C4HfTi3 in #221 was studied in r2SCAN, where its ratio of the second-largest to the largest principal plasma energy equals 1, its flat-surface solar absorptance equals 49 %, its luminous transmittance in daylight (10 nm film) equals 26 %, its LSPR quality factor −ε′/ε″ (λ = 633 nm) equals 0.00, its reflectance at 633 nm equals 47 % and its reflectance difference between polarizations at 633 nm equals 0 points.

Within r2SCAN+rVV10, Bi4InLa2 in #115 is found to have a ratio of the second-largest to the largest principal plasma energy of 1, a flat-surface solar absorptance of 46 %, a luminous transmittance in daylight (200 nm film) of 0.00 %, a LSPR quality factor −ε′/ε″ (λ = 555 nm) of 0.00, a reflectance at 555 nm of 52 % and a reflectance difference between polarizations at 555 nm of 6 points.

Cd5Pr2 in #72 was studied in r2SCAN, where its ratio of the second-largest to the largest principal plasma energy equals 0.83, its flat-surface solar absorptance equals 43 %, its luminous transmittance in daylight (10 nm film) equals 22 %, its LSPR quality factor −ε′/ε″ (λ = 633 nm) equals 0.00, its reflectance at 633 nm equals 49 % and its reflectance difference between polarizations at 633 nm equals 6 points.

Tc2TiW in #225 was studied in r2SCAN, where its ratio of the second-largest to the largest principal plasma energy equals 1, its flat-surface solar absorptance equals 39 %, its luminous transmittance in daylight (200 nm film) equals 0.00 %, its LSPR quality factor −ε′/ε″ (λ = 555 nm) equals 0.00, its reflectance at 555 nm equals 59 % and its reflectance difference between polarizations at 555 nm equals 0 points.

Within r2SCAN, GaMn3V2 in #164 is found to have a ratio of the second-largest to the largest principal plasma energy of 0.99, a flat-surface solar absorptance of 48 %, a luminous transmittance in daylight (10 nm film) of 20 %, a LSPR quality factor −ε′/ε″ (λ = 633 nm) of 0.00, a reflectance at 633 nm of 50 % and a reflectance difference between polarizations at 633 nm of 4 points.

Within r2SCAN+rVV10, AsBiSc2 in #166 is found to have a ratio of the second-largest to the largest principal plasma energy of 1, a flat-surface solar absorptance of 56 %, a luminous transmittance in daylight (10 nm film) of 30 %, a LSPR quality factor −ε′/ε″ (λ = 1064 nm) of 0.00, a reflectance at 1064 nm of 46 % and a reflectance difference between polarizations at 1064 nm of 1 points.

Within r2SCAN+rVV10, AuBi4Rh in #14 is found to have a ratio of the second-largest to the largest principal plasma energy of 0.96, a flat-surface solar absorptance of 33 %, a luminous transmittance in daylight (10 nm film) of 15 %, a LSPR quality factor −ε′/ε″ (λ = 633 nm) of 0.30, a reflectance at 633 nm of 67 % and a reflectance difference between polarizations at 633 nm of 2 points.

Within r2SCAN+rVV10, Th3Y in #12 is found to have a ratio of the second-largest to the largest principal plasma energy of 0.91, a flat-surface solar absorptance of 25 %, a luminous transmittance in daylight (10 nm film) of 11 %, a LSPR quality factor −ε′/ε″ (λ = 633 nm) of 0.50, a reflectance at 633 nm of 72 % and a reflectance difference between polarizations at 633 nm of 1 points.